ZrO2 in space group Pca2₁ (No. 29), at the equilibrium lattice parameters / DFT-LDA (remark: not checked against measurements) / direction-averaged optical permittivity: 5.50
adsorbed W(CH3NCH2)(N(CH3)2) on W(110) / RPBE//rev-vdW-DF2 (remark: the same calculation in rev-vdW-DF2 missed its lab check) / formation energy ΔE_f with respect to solid tungsten and gaseous CH4, NH3 and H2: 3.98 eV
a-SiO2 (4.1 OH/nm²), band of the C-C stretch of CH3 bonded to C (mixed with the N-C stretch of CH3 bonded to N; one mode per cell) at the reacting site after the step O-H* + Hf(NEtMe)4 → O-Hf(NEtMe)3* + HNEtMe, in-plane cell area of 1.5 nm² / r2SCAN+rVV10 (remark: such values missed their lab check in r2SCAN+rVV10; one small patch, and a learned potential made the glass; the product may have lower forms) / wave number (harmonic): 1043 cm^-1
isolated slab with 6 metal-atom layers built from bulk P42/nmc Hf0.5Zr0.5O2 in the (101) orientation, indexed on a 3.6 × 3.6 × 5.2 Å cell, Hf and Zr in alternate planes, bare, doped with 1 Sr for Hf and 1 O vacancy per 45 Å² cell, dopants in the outermost cation layer / one-shot HSE06 on r2SCAN+rVV10 orbitals and geometries (remark: not checked against measurements; the doped film is only metastable; the k-mesh can miss a band edge) / ionisation energy at the face closer to the dopants: 7.13 eV / ionization energy I of the face farther from the dopants: 7.41 eV / dopant-side electron affinity: 1.98 eV / χ (surface far from the dopants): 2.26 eV / calculated band-gap energy (counting any surface states): 5.2 eV
gas-phase dissociative electron attachment e⁻ + GeHEt → GeH + C2H5⁻ / r2SCAN-D4//ωB97X-D3(BJ) (remark: not checked against measurements) / minimum energy thermochemically required for the reaction at 0 K: 2.76 eV
Cu (copper) (Fm-3m), unsupported (111) film with a thickness of 1.86 nm, made, 9 layers of atoms, upper face decorated with ordered fluorine adatoms at an areal density of 9 nm⁻² / RPBE on rescaled r2SCAN geometries / density of states at the Fermi energy per conductor atom: 0.322 states/(eV atom)
amorphous In-Ga-Zn-O (In:Ga:Zn = 5:1:3), Zn atom (bonded to 4 O; 3.96 Å from the defect) at interstitial H (charge -1; as H on metal; nearest metals Zn at 1.7 Å, Ga at 1.7 Å, Zn at 2.8 Å, Zn at 2.9 Å and Ga at 3.1 Å) / r2SCAN meta-GGA (remark: not checked against measurements; a learned potential made the glass; usually not the lowest form at this charge; includes a lasting rearrangement of the glass; without the cell's charged background, about 0.2 eV higher per unit of positive charge; with the core hole its sign may differ) / initial-state Zn 1s core-level binding energy shift relative to the Zn average in the defect-free film: -0.14 eV / change in the atom's initial-state Zn 1s binding energy on introducing the defect: -0.42 eV
diffusion of the B interstitial or interstitialcy along the Σ9 (221)[1-10] symmetric tilt grain boundary in diamond-cubic Si, charge 0 / HSE06 hybrid DFT (remark: not checked against measurements) / migration energy barrier in the [1-10] direction: 1.38 eV / migration energy barrier in the [11-4] direction: 1.53 eV / excess migration barrier over bulk for the easiest direction: 1.06 eV / migration barrier in the easiest direction minus the bulk's, plus the segregation energy: -0.15 eV
hexagonal lanthanum sesquioxide (P-3m1), Mn_La, total spin moment of 1 μB in the +3 charge state and 2 μB in the +2 charge state / HSE06 hybrid DFT (remark: the spin is unsure; may be a broken-symmetry spin state; the host also self-traps holes; from an extrapolated curve; such barriers missed their lab check, and real ones can be far lower) / classical hole trapping barrier from configuration-coordinate potential energy curves, defect charge +2 before capture: 0.07 eV / Marcus barrier height for hole trapping at the defect with charge +2: 0.08 eV
[Mn(OH)(H2O)5]²⁺(aq), high-spin octahedral, S = 2 / B3LYP-D4/C-PCM with no outer waters / max. harmonic vib. freq.: 3812 cm^-1
O⁻ + AlCl2⁺ ion-pair channel of gas-phase AlOCl2 under electron impact / B2GP-PLYP-D3(BJ)//ωB97X-D3(BJ) (remark: not checked against measurements) / minimum energy thermochemically required for the reaction at 0 K: 10.93 eV
monoclinic hafnium(IV) oxide, Ir_Hf, N↑ − N↓ equivalent to 0 μB at q = -5 and 1 μB at q = -6, higher-lying local minimum at q = -5 / DD-r2SCAN (remark: the same atoms are lower as another defect; an unsure charge correction) / (-5/-6) level relative to the valence band maximum: 6.00 eV / (-5/-6) level's depth below the conduction band minimum: 0.58 eV
amorphous InGaZnO4 quenched at 3 K/ps, Zn atom (bonded to 4 O; 1.78 Å from the defect) at an O vacancy (charge 0; the missing O was bonded to 1 In, 1 Ga and 1 Zn; nearest metals Ga at 1.5 Å, Zn at 1.8 Å, In at 1.8 Å, In at 3.4 Å and Zn at 3.4 Å) / r2SCAN meta-GGA (remark: such values missed their lab check; a learned potential made the glass) / QCC C_Q for Zn-67: -13.3 MHz / η (EFG): 0.42
cobalt impurity at the Σ5 (210)[001] symmetric tilt boundary in fcc iridium, substitutional (Ir replaced), solute loading 3.03 atoms per nm² / PBEsol + Landauer transport (remark: the same calculation in r2SCAN missed its lab check on pure metals' clean boundaries; what a magnetic solute adds depends strongly on the functional; may not be converged) / solute-induced increase in specific grain boundary resistance: 0.103 fΩ m² / specific resistance: 0.551 fΩ m² / 1 − T̄ (T̄ = mean electron transmission probability): 53.2 % / Landauer conductance per unit area: 0.9659 ×10¹⁵ S/m²
Ti (titanium) (P6_3/mmc), B_i, energetically favored site, boron surrounded by 6 Ti, supplied by B2H6 decomposition giving off H2 / PBEsol on rescaled r2SCAN geometries (remark: the same calculation in r2SCAN missed its lab check on heats of solution) / solution energy without ZPE correction: -0.13 eV / impurity solution energy after r2SCAN zero-point correction: -0.46 eV
CH3CH2CH* → CH3CH2C* + H* on N/Ti-terminated TiN(100) / harmonic transition-state theory on rev-vdW-DF2 (remark: this method missed its lab check on barriers) / log₁₀ of the forward rate constant k_f (s⁻¹) at 200 °C: 4.0 / log₁₀ of the forward rate constant k_f (s⁻¹) at 300 °C: 5.6 / log₁₀ of the forward rate constant k_f (s⁻¹) at 400 °C: 6.7 / log10 of the reverse reaction rate per site in s⁻¹ at unit coverages and 300 °C: 11.2